Simulation summary

two-layer pseudowollastonite (CaSiO3), Sn_Si defect (site 1 of 2), site fraction 1/6; r²SCAN; substitution energy 5.68 eV
Ag3Zn4Al2 [C2/m], Va_Ag^{0} defect (next to 2 Ag, 3 Al and 7 Zn), 36-atom supercell, referenced to the pure elements; LDA (remark: doubtful: it includes the strain energy of another functional's geometry); formation enthalpy 1.22 eV
Ti3Nb3GeSi2 [P-62m], (10-10) surface plane, 11.8 Å thick; r²SCAN; density of states within about 0.2 eV of the Fermi energy 0.812 states/eV per atom
Zr2IrPt3Si4 [P-4m2], Si_i^{0} defect, 40 atoms per supercell; r²SCAN; maximum host-atom displacement Δr_max 1.119 Å
Sc2InN3 [Pmmm], N_i^{0} defect, 24 atoms per supercell; LDA (remark: doubtful: the moment doesn't fit the electron count, so bands are partly filled on this k-mesh); total magnetic moment per cell 0.634 μ_B; maximum local spin moment 0.130 μ_B
Y2NiSi2, slab model of the (001) surface, ~9 Å thick, indexed on the ordered crystal's axes; PBEsol; density of states within about 0.2 eV of the Fermi energy 0.541 states/eV per atom
Cu2ZnSiSe4 [Pmn21], As substituting for Cu, 1 in 8; HSE06 (remark: doubtful: it includes the strain energy of another functional's geometry); substitution energy 2.75 eV
SnSi7Ge8 [P-4m2], B substituting for Si (site 3 of 4), 1 in 14; r²SCAN; lattice parameter a 3.920 Å; c 22.48 Å; average bond length at the dopant site (4 nearest neighbors) 2.147 Å; change in average atomic volume -2.494 %
Ta2SbO7F [Cmmm]; PBEsol; atomic volume 12.0 Å³/atom
La5Ir2Zn5 [C2/m], (100) surface plane, 5.7 Å thick; HSE06 (remark: doubtful: it includes the strain energy of another functional's geometry); specific surface energy 0.89 J/m^2
Ta2PtAl3 [P63/mmc]; BLYP; enthalpy of formation -0.59 eV atom⁻¹
V2ZnN [R-3m], Va_Zn^{0} defect, 28 atoms per supercell; r²SCAN; density of states within about 0.4 eV of the Fermi energy 0.627 states/eV per atom